Calculations on an S atom (bonded to H and C, and to Ir of the surface) of intact adsorbed MeSH on Ir(111), with a quarter layer of O in fcc hollows (2×2) (coverage 0.98 per nm²) with RPBE ΔSCF on r2SCAN+rVV10 geometries (remark: its lab check passed, but had no case like this) yield a S 2p3/2 core-electron binding energy (CEBE) from EF on a scale anchored to one measured line of 163.65 eV.

Calculations on an S atom (in CH3O3S; bonded to 3 O and C) of reacted MeSO3H (split into CH3O3S (on Zr) and H (on O)) on hydroxylated (-111) surface of monoclinic ZrO2 with 4.5 bridging OH groups per nm² (adsorption density 0.75 nm⁻²) with HSE06 ΔSCF on r2SCAN+rVV10 geometries (remark: its lab check passed, but had no case like this; other products may be lower) yield a S 2p3/2 core-level binding energy (CLBE, from the surface's pre-adsorption vacuum level, aligned to one measured peak) of 173.79 eV.

Calculations on an S atom (bonded to 2 H, and to 2 Mo of the surface) of intact adsorbed H2S on bare Mo(110) (coverage 0.89 per nm²) with RPBE ΔSCF on r2SCAN+rVV10 geometries (remark: at best metastable, as a reacted form is lower) yield a S 2p3/2 core-electron binding energy (CEBE) from EF on a scale anchored to one measured line of 164.18 eV.

Calculations on an S atom (in F3S, which has no bond to the surface; bonded to 3 F) of reacted SF6 (split into F3S (with no bond to the surface) and 3 × F (on Cu)) on bare Cu(111) (coverage 1.14 per nm²) with RPBE ΔSCF on r2SCAN+rVV10 geometries (remark: its lab check passed, but had no case like this; other products may be lower; a charge-transfer final state, so the main line may lie higher) yield a S 2p3/2 core-electron binding energy (CEBE) from EF on a scale anchored to one measured line of 168.43 eV.